First-principles data

With LAK on r²SCAN geometries, we obtain for an H atom (neighbours Zn at 1.62 Å (which has 3 O), Zn at 1.70 Å (4 O); nearest O at 2.48 and 2.66 Å) at interstitial H (charge -1; as H on metal; nearest metals Zn at 1.6 Å, Zn at 1.7 Å, In at 3.2 Å, In at 3.4 Å and Zn at 3.4 Å) in amorphous InGaZnO4 with a low mass density of 5.53 g cm⁻³ (remark: such values missed their lab check, which had only other elements; a learned potential made the glass; usually not the lowest form at this charge) a C_Q (e²qQ/h) of ²H of 0.063 MHz and a η_Q of 0.46.